amorphous indium-zinc oxide (1:2 In:Zn), Zn atom (neighbours O at 1.91, 2.00, 2.10 and 2.11 Å; H at 1.80 Å; nearest metal In at 3.05 Å; 1.8 Å from the defect) at interstitial H (charge 0; as H on metal; nearest metals Zn at 1.7 Å, Zn at 1.8 Å, Zn at 2.5 Å, Zn at 3.1 Å and In at 3.3 Å) by LAK on r2SCAN geometries (remark: a learned potential made the glass; the structure isn't a minimum in HSE06; the isotropic part lacks core polarization; this form is never the stable one in HSE06) => contact hyperfine coupling to the Zn-67 nucleus -35.2 MHz, smallest-magnitude principal component of the zinc-67 hyperfine interaction -25.4 MHz, intermediate-magnitude principal value of the ⁶⁷Zn hyperfine tensor -31.4 MHz, zinc-67 principal hyperfine parameter A of largest magnitude -48.7 MHz
amorphous In-Ga-Zn-O (In:Ga:Zn = 3:1:2), O atom (bonded to 1 In, 1 Ga and 2 Zn; 2.48 Å from the defect) at interstitial H (charge +1; as a hydroxyl; nearest metals Zn at 2.4 Å, In at 2.5 Å, Ga at 2.6 Å, Ga at 2.9 Å and In at 2.9 Å) by r²SCAN (remark: not checked against measurements; a learned potential made the glass; includes a lasting rearrangement of the glass; without the cell's charged background, about 0.2 eV higher per unit of positive charge; with the core hole its sign may differ) => initial-state oxygen 1s core-electron binding energy minus its mean value in the film without defects -0.15 eV, initial-state O 1s core-level binding energy shift relative to the same atom in the defect-free structure -0.46 eV
Zn/Ti co-substituted wurtzite GaN with cation-site fractions of 16.7% Zn and 16.7% Ti, (0001) film, equibiaxial strain 0%, one SQS realization, cell contents Ga$_{32}$Zn$_{8}$Ti$_{8}$N$_{48}$ by HSE06 on r2SCAN+rVV10 geometries (remark: this method missed its lab check) => calculated band gap (counting any defect levels) 2.47 eV
gas-phase electron-impact dissociative ionization PdF$_{2}$ + e⁻ → F⁺ + PdF + 2e⁻ by PBE0-D3(BJ)//ωB97X-D3(BJ) (remark: not checked against measurements; a ground state's spin is unsure) => thermochemical threshold E$_{th}$(0 K) 20.50 eV
amorphous In-Ga-Zn-O (In:Ga:Zn = 2:1:2), Zn atom (bonded to 5 O; 3.61 Å from the defect) at an O vacancy (charge 0; the missing O was bonded to 1 In, 1 Ga and 2 Zn; nearest metals Zn at 1.5 Å, Ga at 1.7 Å, In at 1.9 Å, Zn at 2.6 Å and Zn at 3.6 Å) by r²SCAN (remark: such values missed their lab check; a learned potential made the glass) => electric quadrupole interaction constant C_Q(⁶⁷Zn) 15.1 MHz, EFG asymmetry parameter η 0.42
a-InGaZnO$_{4}$ cooled at a rate of 3 × 10¹² K/s, O atom (bonded to 2 Ga and 1 Zn at 1.84 to 1.95 Å), quenched, defect-free, sample ID 5 by HSE06 on r2SCAN geometries (remark: such values missed their lab check; a learned potential made the glass) => C_Q(¹⁷O) 6.01 MHz
GaN, $\mathrm{Va_{Ga}}$, charge -1, spin 1, about Cs symmetry, nucleus: Ga with 4 N at 1.92 to 1.95 Å, 1.92 Å from the atom with the most spin, mean of 4 alike by HSE06 (remark: the isotropic part lacks core polarization) => Fermi contact term for ⁶⁹Ga -51.0 MHz, axial hyperfine coupling constant b of ⁶⁹Ga (with A∥ = a + 2b) 0.48 MHz
single Bi adatom on monolayer WSe$_{2}$, non-reacted adsorption configuration by PBEsol (remark: the same calculation in r2SCAN+rVV10 missed its lab check) => −E$_{ads}$, relative to the free atom (positive for stable adsorption) 0.26 eV